DFT results

r²SCAN-D4//ωB97X-D3(BJ) predicts that the gas-phase dissociation RuBr2(CO)4 → RuBr2(CO)3 + CO (remark: not checked against measurements) has a bond dissociation energy at 0 K of 1.24 eV. r²SCAN (VASP) gives In_Si at the (111) extrinsic stacking fault in Si [Fd3̄m, No. 227] (charge 0, with its carrier, as in a heavily doped crystal, relative to its site in the bulk) (remark: not checked against measurements) a site energy (1.2 Å from the fault's middle, in cubic stacking) of -0.092 eV, a site energy (2.0 Å from the fault's middle, in hexagonal stacking) of -0.126 eV, a site energy (4.3 Å from the fault's middle, in hexagonal stacking) of -0.119 eV, a site energy (5.1 Å from the fault's middle, in cubic stacking) of -0.086 eV and a site energy (13.8 Å from the fault's middle, in cubic stacking) of -0.001 eV. r²SCAN-D4//ωB97X-D3(BJ) predicts that the gas-phase dissociative ionization e⁻ + AlMeI → AlI + CH3⁺ + 2 e⁻ (remark: not checked against measurements) has a thermochemical threshold energy at 0 K of 11.80 eV. r²SCAN+rVV10 gives wurtzite Al₀.₇₅Sc₀.₂₅N with 2.08% Lu on the cation sublattice (stress-free, one quasi-random Al35Sc12LuN48 cell) a mean Bader charge of Al of 2.50 e, a mean Bader charge of Sc of 1.88 e, a mean Bader charge of Lu of 1.91 e and a mean Bader charge of N of -2.33 e. HSE06 predicts that a nickel-for-boron substitution in c-BN (remark: this method missed its lab check on levels) has an emission width at 300 K (electron capture at charge 0) of 0.59 eV. r²SCAN+rVV10 predicts that the polar orthorhombic Pca2_1 phase of HfO₂ with 12.5% of its cations replaced by Al plane by plane in adjacent planes normal to its a axis and 3.12% of its O sites vacant for charge compensation (stress-free, Hf28Al4O62 cell, uniform polarization reversal with the polar and spacer layers swapping roles) (remark: not checked against measurements) has a switching barrier of 42.8 meV per formula unit, an energy of the reversed state relative to the start, with the dopants left in place of 17.8 meV per formula unit and a spontaneous polarization (half the charge switched along c) of 37.7 μC/cm². r2SCAN predicts that an O atom (bonded to 2 In and 2 Zn; 2.82 Å from the defect) at an O vacancy holding one H (charge -1; as H on metal; the missing O was bonded to 3 In and 1 Zn; nearest metals In at 1.7 Å, Zn at 2.0 Å, Zn at 2.2 Å, Zn at 2.7 Å and Zn at 3.0 Å) in a-InZnO (In:Zn = 1:3) (remark: such values missed their lab check; a learned potential made the glass; it may ionize in a larger cell; metals trap two of the electrons, and in HSE06 such forms are almost never as stable as charge +1) has a quadrupole coupling C_Q of ¹⁷O of 1.90 MHz and a field-gradient asymmetry η of 0.86. transition-state theory on r²SCAN+rVV10 predicts that the reaction SiH2Cl2(g) → SiHCl2* + H* (dissociative adsorption) at two neighbouring top atoms (bare C and bare C) on otherwise H-covered 4H-SiC(000-1) (0.98 nm² cell) (remark: this method missed its lab check on barriers; a spin crossing wasn't calculated) has a log10 of the rate of crossing the barrier in s⁻¹ (from the gas at 1 Torr, per free site, 1100 °C) of 3.5, a log10 of the rate of crossing the barrier in s⁻¹ (from the gas at 1 Torr, per free site, 1350 °C) of 3.5, a log10 of the rate of crossing the barrier in s⁻¹ (from the gas at 1 Torr, per free site, 1600 °C) of 3.5 and a log10 of the rate constant of crossing the barrier in s⁻¹ (from the adsorbed state, 1100 °C) of 12.5. PBEsol gives Ga-doped polar orthorhombic Hf₀.₅Zr₀.₅O₂ (Pca2₁) with Ga on 6.25% of cation sites and charge-compensating vacancies on 1.56% of O sites ((001) film at 0% biaxial strain, one quasi-random Hf15Zr15Ga2O63 cell, uniform polarization reversal with oxygen crossing the cation planes, through Pbcm) (remark: not checked against measurements) a switching barrier of 144.0 meV per formula unit, an energy of the reversed state relative to the start, with the dopants left in place of 6.5 meV per formula unit and a spontaneous polarization (half the charge switched along c) of 70.4 μC/cm². PBEsol predicts that the band of the antisymmetric N-H stretch of NH2 bonded to Si (one mode per cell) at the reacting site before the step N-HfCl3* + NH3 → N-HfCl2(NH2)* + HCl (earlier: HfCl4 binds at N-H and loses Cl as HCl) on β-Si3N4(0001) with 6.0 NH2 and 6.0 NH per nm² (1.5 nm² cell) (remark: such values missed their lab check in r2SCAN+rVV10) has a harmonic wavenumber of 3547 cm-1. one-shot HSE06 on r²SCAN+rVV10 orbitals and geometries gives a free-standing (101) film of 3 cation layers cut from non-polar orthorhombic (Pbcn) HfO2 (indexed on a 4.9 × 5.7 × 5.2 Å cell, bare) (remark: not checked against measurements) an energy of the crystal that it was cut from relative to the bulk monoclinic (P21/c) phase of 65.4 meV per cation. scalar-relativistic Hartree-Fock gives a single gas-phase pair of neutral S and Cd atoms (lowest electronic state found, relative to the separate atoms) (remark: not checked against measurements) an interaction energy (0.25 Å apart) of 8206.7 eV, an interaction energy (0.3 Å apart) of 5472.2 eV, an interaction energy (0.35 Å apart) of 3788.4 eV, an interaction energy (0.4 Å apart) of 2652.0 eV, an interaction energy (0.45 Å apart) of 1909.2 eV and an interaction energy (0.5 Å apart) of 1412.2 eV.